{"formula": "K3SeO4H", "sg": "P-43m", "xc": "MACE-MPA-0 (machine-learned potential)", "longitudinal speed of sound in a polycrystal [km/s]": 3.783, "transverse speed of sound in a polycrystal [km/s]": 2.231, "elastic Debye temperature [K]": 269.5}
{"formula": "Ti₂NbIr₉", "sg": "#164", "xc": "GGA-PBEsol", "longitudinal speed of sound in a polycrystal [km/s]": 5.696, "transverse speed of sound in a polycrystal [km/s]": 3.283, "elastic Debye temperature [K]": 447.4}
{"formula": "La₂Cu₂Al₅Ga", "sg": "#38", "xc": "GGA-PBEsol", "longitudinal speed of sound in a polycrystal [km/s]": 5.596, "transverse speed of sound in a polycrystal [km/s]": 3.309, "elastic Debye temperature [K]": 408.8}
{"formula": "Pb2AlTaO6", "sg": "Fm-3m", "xc": "SevenNet-l3i5 (machine-learned potential)", "longitudinal speed of sound in a polycrystal [km/s]": 5.481, "transverse speed of sound in a polycrystal [km/s]": 2.947, "elastic Debye temperature [K]": 422.9}
{"formula": "ScNiCuZn", "sg": "F-43m", "xc": "PET-OMat-S (machine-learned potential)", "longitudinal speed of sound in a polycrystal [km/s]": 4.683, "transverse speed of sound in a polycrystal [km/s]": 2.020, "elastic Debye temperature [K]": 280.1}
{"formula": "RhPtGe", "sg": "#216", "xc": "PET-OMat-S (machine-learned potential)", "longitudinal speed of sound in a polycrystal [km/s]": 4.577, "transverse speed of sound in a polycrystal [km/s]": 2.286, "elastic Debye temperature [K]": 301.1}
{"formula": "Sr₂HfAlO₆", "sg": "#225", "xc": "MACE-MPA-0 (machine-learned potential)", "longitudinal speed of sound in a polycrystal [km/s]": 6.213, "transverse speed of sound in a polycrystal [km/s]": 3.332, "elastic Debye temperature [K]": 475.5}
{"formula": "TiAlN2", "sg": "P4/mmm", "xc": "DFT-LDA", "longitudinal speed of sound in a polycrystal [km/s]": 10.74, "transverse speed of sound in a polycrystal [km/s]": 6.493, "elastic Debye temperature [K]": 1037}
{"formula": "CuSnBi", "sg": "F-43m", "xc": "GAM", "longitudinal speed of sound in a polycrystal [km/s]": 2.797, "transverse speed of sound in a polycrystal [km/s]": 1.294, "elastic Debye temperature [K]": 146.0}
{"formula": "Ba2SrCaTe4", "sg": "Cmmm", "xc": "GGA-PBEsol", "longitudinal speed of sound in a polycrystal [km/s]": 3.506, "transverse speed of sound in a polycrystal [km/s]": 1.999, "elastic Debye temperature [K]": 196.3}
{"formula": "W₄SiC₃", "sg": "#42", "xc": "GGA-PBEsol", "longitudinal speed of sound in a polycrystal [km/s]": 6.308, "transverse speed of sound in a polycrystal [km/s]": 3.544, "elastic Debye temperature [K]": 520.0}
{"formula": "HgIn₂Te₃Se", "sg": "#8", "xc": "HSE12", "longitudinal speed of sound in a polycrystal [km/s]": 2.863, "transverse speed of sound in a polycrystal [km/s]": 1.602, "elastic Debye temperature [K]": 163.3}
{"formula": "PbHg₃Te₄", "sg": "#215", "xc": "SG4", "longitudinal speed of sound in a polycrystal [km/s]": 2.402, "transverse speed of sound in a polycrystal [km/s]": 0.773, "elastic Debye temperature [K]": 78.23}
{"formula": "MoFe₃", "sg": "#139", "xc": "GGA-PBEsol", "remark": "doubtful", "longitudinal speed of sound in a polycrystal [km/s]": 6.658, "transverse speed of sound in a polycrystal [km/s]": 3.682, "elastic Debye temperature [K]": 543.6}
{"formula": "Y2HfIn2", "sg": "Immm", "xc": "GGA-PBEsol", "longitudinal speed of sound in a polycrystal [km/s]": 3.998, "transverse speed of sound in a polycrystal [km/s]": 2.202, "elastic Debye temperature [K]": 246.4}
{"formula": "NaBaHgSb", "sg": "#216", "xc": "PET-OMAD-S (machine-learned potential)", "longitudinal speed of sound in a polycrystal [km/s]": 2.592, "transverse speed of sound in a polycrystal [km/s]": 1.336, "elastic Debye temperature [K]": 141.6}
{"formula": "Rb3Al2GaBi3H3", "sg": "R3", "xc": "GGA-PBEsol", "longitudinal speed of sound in a polycrystal [km/s]": 2.908, "transverse speed of sound in a polycrystal [km/s]": 1.694, "elastic Debye temperature [K]": 185.8}
{"formula": "ordered MoGe₀.₅Si₁.₅", "sg": "#5", "xc": "GGA-PBEsol", "longitudinal speed of sound in a polycrystal [km/s]": 7.126, "transverse speed of sound in a polycrystal [km/s]": 4.027, "elastic Debye temperature [K]": 558.2}
{"formula": "PtRhCu₁₀", "sg": "#12", "xc": "GGA-PBEsol", "longitudinal speed of sound in a polycrystal [km/s]": 4.927, "transverse speed of sound in a polycrystal [km/s]": 2.309, "elastic Debye temperature [K]": 339.1}
{"formula": "Pd7Zn", "sg": "Fm-3m", "xc": "PET-OMAD-S (machine-learned potential)", "longitudinal speed of sound in a polycrystal [km/s]": 4.577, "transverse speed of sound in a polycrystal [km/s]": 1.998, "elastic Debye temperature [K]": 276.4}
{"formula": "half-Heusler NbFeBi", "xc": "PET-OMat-S+D3(BJ) (machine-learned potential)", "longitudinal speed of sound in a polycrystal [km/s]": 4.764, "transverse speed of sound in a polycrystal [km/s]": 2.536, "elastic Debye temperature [K]": 320.4}
{"formula": "Nb2Mo5W", "sg": "I4/mmm", "xc": "GGA-PBEsol", "longitudinal speed of sound in a polycrystal [km/s]": 6.089, "transverse speed of sound in a polycrystal [km/s]": 3.199, "elastic Debye temperature [K]": 424.0}
{"formula": "ScMgAl", "sg": "Imma", "xc": "GGA-PBEsol", "longitudinal speed of sound in a polycrystal [km/s]": 6.932, "transverse speed of sound in a polycrystal [km/s]": 4.146, "elastic Debye temperature [K]": 503.1}
{"formula": "LiHfRhPb", "sg": "#216", "xc": "PET-OMAD-S (machine-learned potential)", "longitudinal speed of sound in a polycrystal [km/s]": 3.949, "transverse speed of sound in a polycrystal [km/s]": 1.998, "elastic Debye temperature [K]": 260.0}